Calculated properties

scalar-relativistic r2SCAN predicts that an isolated Be⁰–Cd⁰ atom pair (lowest electronic state found, classical scattering by the repulsive part of the potential, by centre-of-mass energy) (remark: not checked against measurements) has a σ_m at 100 eV of 2.36 Å², a σ_m at 300 eV of 1.30 Å², a σ_m at 1000 eV of 0.566 Å² and a σ_m at 3000 eV of 0.237 Å².
r2SCAN gives BaCu8As4 (I4/m) (r2SCAN structure) a ⟨v_F⟩ of 5.01 ×10⁵ m/s.
r2SCAN+rVV10 gives a slab model of the orthorhombic Pca21 HfO₂ (001) surface (free-standing, 2 cation layers) (polar axis c, with 1 × (F⁻ added on the positive face and O replaced by F on the negative face) per 26 Å² cell, faces named by its polarization as cut) (remark: not checked against measurements; the film left that phase as it relaxed, and what it became depends on the search) a vertical distance from cation layer 1 to cation layer 2, counted from the surface with positive bound charge of 2.236 Å.
optB88-vdW on rev-vdW-DF2 geometries predicts that an ordered monolayer of the phosphonic acid C8H19O3P (R-PO(OH)2 → RPO3H* + ½ H2, R = octyl) on Ir(111) (clean surface) (remark: this kind of calculation missed its lab check) has a packing density with the lowest energy per molecule among 3.93, 4.49 and 5.24 of 3.93 molecules/nm².
r2SCAN+rVV10 predicts that the Ir(111)/Pca2_1-Hf₀.₅Zr₀.₅O₂(111)/Ir(111) junction in short circuit (4 cation planes thick, ordered alloy, fcc Ir strained to fit the film, abrupt single-domain model, polarization counted from cubic fluorite, at the interface that the polarization points toward) (remark: not checked against measurements) has a N_contacts/A for O(film)–Ir(electrode) of 6.6 per nm², a smallest interatomic separation between film-side O and electrode-side Ir of 2.03 Å, an average O(film)–Ir(electrode) contact distance of 2.09 Å, a N_contacts/A for Zr(film)–Ir(electrode) of 15.5 per nm², a smallest interatomic separation between film-side Zr and electrode-side Ir of 2.88 Å and an average Zr(film)–Ir(electrode) contact distance of 3.31 Å.
HSE06 on r2SCAN geometries gives an In atom (with a share of the trapped electrons; neighbours O at 2.20, 2.24, 2.26 and 2.34 Å; nearest metal Zn at 2.70 Å; 3.88 Å from the defect) at interstitial H (charge -1; as a hydroxyl; nearest metals In at 2.5 Å, In at 2.7 Å, Ga at 2.9 Å, In at 3.0 Å and Ga at 3.0 Å) in amorphous InGaZnO4 of low density (5.53 g/cm³) (remark: such values missed their lab check, which had only other elements; a learned potential made the glass; it may ionize in a larger cell; metals trap two of the electrons, and in HSE06 such forms are almost never as stable as charge +1) a ¹¹⁵In quadrupolar coupling constant C_Q of -204 MHz and an electric-field-gradient (EFG) asymmetry η of 0.46.
PBEsol + Boltzmann transport with a constant relaxation time gives ZrRhGa (P-62m, No. 189) (r2SCAN structure) (remark: the same calculation in r2SCAN missed its lab check on Hall coefficients for a constant mean free path; so anisotropic that a polycrystal's value can lie far from the mean) an ordinary Hall coefficient for B ∥ a and ω_cτ ≪ 1 at 295 K (R_H < 0 for electrons) of -1.65 ×10⁻¹⁰ m³/C, an ordinary Hall resistivity per unit field ρ_H/B at 295 K for weak B along c (negative for electron-like conduction) of -0.023 ×10⁻¹⁰ m³/C and an orientation-averaged normal Hall coefficient at 295 K (low field, negative for n-type conduction) of -1.10 ×10⁻¹⁰ m³/C.
B2GP-PLYP-D3(BJ)//ωB97X-D3(BJ) gives HfHF⁺ formation from gas-phase HfHF₂ (e⁻ + HfHF₂ → HfHF⁺ + F + 2e⁻) (remark: not checked against measurements) a thermochemical threshold at 0 K of 14.19 eV.
LDA predicts that a periodic stack of TiO₂ and SnO₂ (001) layers sharing one rutile lattice (3 and 3 cation planes in turn, stress-free, space group Amm2, the ideal rutile cell's axes a ≤ b) (remark: not checked against measurements) has a cell length a of 4.636 Å, a unit cell parameter b of 4.636 Å, a length of lattice vector c of 3.071 Å, a cell volume per formula unit of 32.99 Å³ and a maximum lattice angle deviation from 90° of 0.2 degrees.
harmonic transition-state theory on rev-vdW-DF2 gives loss of one O atom from adsorbed HCO to the surface, forming CH* and O*, on Si-terminated Mo₃Si(110) (remark: this method missed its lab check on barriers) a log10 of the forward rate constant in s⁻¹ at 200 °C of 9.2, a log10 of the forward rate constant in s⁻¹ at 300 °C of 9.9, a log10 of the forward rate constant in s⁻¹ at 400 °C of 10.4 and a log10 k_b (s⁻¹ per site, unit coverages) at 300 °C of 1.9.
rev-vdW-DF2 predicts that the reaction CH3NC* → CH2NC* + H* on Ni-terminated δ-Ni2Si(100) (axes b < a < c) has a C–H distance in the transition state, breaking bond of 1.61 Å, a magnitude of the imaginary frequency at the transition state in the rigid-slab approximation of 905 cm-1, a Bader charge on the adsorbate in the transition state (net) of -0.29 e and a ΔE_ZPE‡ for the forward reaction of -0.16 eV.
LDA on r2SCAN geometries predicts that the I1 stacking fault on (0001) in Hf (P63/mmc) (under 3% tensile strain along the plane's normal, counting the work against that constant stress) (remark: not checked against measurements) has a planar fault energy of 179 mJ/m².
scalar-relativistic LDA predicts that an isolated V⁰–Cd⁰ atom pair (lowest electronic state found, relative to the separate atoms) (remark: not checked against measurements) has an E_int at R = 1.2 Å of 59.49 eV, an E_int at R = 1.3 Å of 39.23 eV, an E_int at R = 1.4 Å of 25.83 eV, an E_int at R = 1.5 Å of 17.01 eV, an E_int at R = 1.6 Å of 11.15 eV and an E_int at R = 1.8 Å of 4.559 eV.
HSE06 + one-dimensional multiphonon theory gives Pd on Si's site next to interstitial H in diamond cubic Si (Fd-3m) (net spin 1 μB at charge 0 and 0 μB at charge -1) (remark: the spin is unsure; one vibration describes it poorly; such values missed their lab check badly, and real capture can be far faster) an electron-capture cross section of the 0 charge state at 300 K, direct multiphonon process of 6.3e-17 cm², an electron-capture cross section of the 0 charge state at 150 K, direct multiphonon process of 4e-17 cm², an electron-capture cross section of the 0 charge state at 450 K, direct multiphonon process of 8.9e-17 cm², a direct multiphonon rate coefficient for electron capture at T = 300 K into the defect with initial charge q = 0 of 1.3e-09 cm³/s and a local Arrhenius activation energy of the electron-capture cross-section σ_n at about 300 K, trap charge 0 before capture of 0.02 eV.
harmonic transition-state theory on rev-vdW-DF2 predicts that SiHOC(CH₃)(CHC(CH₃)(O))(a) fragmentation to SiOC(CH₃)(CHC(CH₃)(O))(a) + H(a) on (110)-oriented CsCl-type RuSi with Ru and Si in the terminating layer (remark: this method missed its lab check on barriers) has a log10 of the forward rate constant in s⁻¹ at 200 °C of 6.0, a log10 of the forward rate constant in s⁻¹ at 300 °C of 7.5, a log10 of the forward rate constant in s⁻¹ at 400 °C of 8.5 and a log10 k_b (s⁻¹ per site, unit coverages) at 300 °C of 8.3.
r2SCAN + a Boltzmann size-effect model predicts that Ti3SiC2 (P63/mmc) ((11-20) top surface, current in that plane and perpendicular to [1-100], single crystal with fully diffuse surfaces) (remark: not checked against measurements; its bulk resistivity comes from a calculation that missed its lab check) has a resistivity at 295 K for a film thickness of 5 nm of 34.4 μΩ·cm, a resistivity at 295 K for a film thickness of 10 nm of 29.3 μΩ·cm and a resistivity at 295 K for a film thickness of 20 nm of 26.4 μΩ·cm.